{"compound": "gaseous InMe3(SMe2)", "system": "name: (dimethyl sulfide)trimethylindium", "method": "ωB97M-V//ωB97X-D3(BJ)", "remark": "not checked against measurements", "ionisation energy (vertical) [eV]": 8.49, "adiabatic ionization energy (AIE) [eV]": 7.44}
{"compound": "reaction Mo(N(CH3)2)4(NH)* → Mo(N(CH3)2)3(NH)* + N(CH3)2* on Mo/N-terminated β-Mo2N(001)", "method": "optB88-vdW//rev-vdW-DF2", "remark": "the same calculation in rev-vdW-DF2 missed its lab check", "intrinsic activation energy of the surface step, from the adsorbed reactant [eV]": 0.28}